Simulation summary

Compound & Space group & Functional & Orbital contribution μ$_L$ to the moment of the most magnetic atom in PBEsol [μ_B] \\
\hline
Fe$_3$Pd$_2$Pt & No. 65 & PBEsol with spin-orbit coupling in second variation & 0.068 \\